DFT results

HSE06+D3(BJ) gives a two-dimensional crystal of Cu2MoCl6 (R-3) (1 layer) (remark: doubtful) a calculated bandgap of 0.71 eV.
HSE06 predicts that the Ca6PdAu5 (010) surface (Cmmm) (22.6 Å film) has a calculated bandgap of 0.00 eV.
HSE06 gives the TiMoSi (10-10) surface (P-62m) (11.9 Å film) a calculated bandgap of 0.00 eV.
r2SCAN+rVV10 predicts that the Rb2VSe5 (001) surface (C2) (9.8 Å film) (remark: not the ground state) has a calculated bandgap of 0.26 eV.
HISS predicts that the YRh2Ga2 (100) surface (P4/nmm) (4.2 Å film) has a calculated bandgap of 0.00 eV.
HSE06 gives the RhPt (10-11) surface (R-3m) (4.7 Å film) a calculated bandgap of 0.00 eV.
HSE06 predicts that Sr4GaBi (C2/c) has a calculated bandgap of 0.00 eV.
HSE06 gives the Cs2AgGaCl6 (110) surface (Fm-3m) (14.3 Å film) a calculated bandgap of 2.85 eV.
PBEsol predicts that Co2Cu2Ag3Al (P4mm) has a calculated bandgap of 0.00 eV.
HSE12 gives the Sr2In2Al (100) surface (C2/m) (10.4 Å film) a calculated bandgap of 0.00 eV.
HSE06 predicts that Cs2CuBrCl6 (I4/mmm) has a calculated bandgap of 1.59 eV.
HSE06 gives Fe3Ga2SiGe3 (Cmcm) a calculated bandgap of 0.00 eV.
HSE12+SOC predicts that a (010)-oriented film of PbO2 (plumbic oxide) (about 15 Å thick, with S for the outermost O) has a calculated bandgap of 0.00 eV.
HSE06 predicts that the (010) surface of YScIn2N4 (P21/m) (6.6 Å film) has a calculated bandgap of 1.21 eV.
TM gives Sc2CuAuGa2 (Pmc2_1) a calculated bandgap of 0.00 eV.
HSE06 gives the (101) surface of Zn2In3 (P4/mbm) (12.6 Å film) a calculated bandgap of 0.00 eV.
GW (G₀W₀@r2SCAN) predicts that the Ca2RuH6 (111) surface (Fm-3m) (4.1 Å film) (remark: doubtful) has a calculated bandgap of 4.36 eV.
HSE06 gives Mg6GeO8 (Fm-3m) a calculated bandgap of 6.10 eV.
r2SCAN predicts that the (100) surface of Ca6GaAl (I4/mmm) (5.2 Å film) has a calculated bandgap of 0.00 eV.
GAM gives the Mg7In2 (10-10) surface (P-31m) (9.5 Å film) a calculated bandgap of 0.00 eV.
DD-r2SCANH predicts that SrCaMg4O6 (C2/m) has a calculated bandgap of 6.43 eV.
HSE03 gives the Ta3C2 (10-11) surface (R-3c) (9.0 Å film) a calculated bandgap of 0.00 eV.
HSE12s gives the SrGaSi (11-20) surface (P-6m2) (4.2 Å film) a calculated bandgap of 0.00 eV.
r2SCAN+SOC gives MoPd2Au2 (P-3m1) a calculated bandgap of 0.00 eV.
HISS+SOC gives the V2WRh (110) surface (P4/mmm) (6.4 Å film) a calculated bandgap of 0.00 eV.
GW (G₀W₀@r2SCAN) gives InAl2As3 (Pmn2_1) a calculated bandgap of 1.53 eV.
HSE06 gives the MoSn5 (100) surface (I4/mcm) (3.6 Å film) a calculated bandgap of 0.00 eV.
WC predicts that LaCeIr2Ga6 (Amm2) has a calculated bandgap of 0.00 eV.
r2SCAN+SOC gives NbVMo2B4 (Amm2) a calculated bandgap of 0.00 eV.
optB88-vdW gives Ti2PdSi2 (P4/mbm) a calculated bandgap of 0.00 eV.
r2SCAN+SOC gives the Zr2PdGa (110) surface (P4/mmm) (4.3 Å film) a calculated bandgap of 0.00 eV.
HSE06 gives the Pb3Sn2SeTe4 (110) surface (I4/mmm) (9.5 Å film) a calculated bandgap of 0.81 eV.